- Ca2Al7 (R-3m): r2SCAN meta-GGA bulk modulus 65 GPa
- Mg2GaPN4 (Pmn21): r2SCAN+rVV10 bulk modulus 173 GPa
- VB2O4 (C2/c): r2SCAN+U bulk modulus 203 GPa
- Cd2ZnSe2S (Cmc21): r2SCAN meta-GGA bulk modulus 59 GPa
- bunsenite (nickel oxide): r2SCAN+U+rVV10 bulk modulus 219 GPa [experiment: bulk modulus 196 GPa (NaCl type)]
- α-sodium ferrite: r2SCAN+U bulk modulus 128 GPa
- FeCoB (Fmmm): r2SCAN meta-GGA bulk modulus 263 GPa
- NbTi$_2$B$_4$ (Immm): r2SCAN meta-GGA bulk modulus 250 GPa